| crystal | system | theory | remark | Ga 1s XPS binding energy shift (initial-state approximation) referenced to the mean of all Ga sites in the defect-free film [eV] | initial-state contribution to the Ga 1s binding energy shift, referenced to the same atom with no defect present [eV] |
|---|---|---|---|---|---|
| gallium zinc oxide (amorphous, 2 Ga per 1 Zn) | Ga atom (bonded to 4 O; 3.76 Å from the defect) at an O vacancy holding one H (charge -1; as H on metal; the missing O was bonded to 2 Ga and 1 Zn; nearest metals Ga at 1.4 Å, Zn at 1.8 Å, Ga at 2.2 Å, Ga at 3.1 Å and Ga at 3.2 Å) | r2SCAN | not checked against measurements; a learned potential made the glass; metals trap two of the electrons; without the cell's charged background, about 0.2 eV higher per unit of positive charge; with the core hole its sign may differ | 0.26 | 0.04 |